Within HSE06, Np4AsP3 in Im-3m (remark: doubtful: it includes the strain energy of another functional's geometry) is found to have an enthalpy of mixing ΔH_mix from the Pm-3m end members NpAs and NpP of 10.63 meV per atom.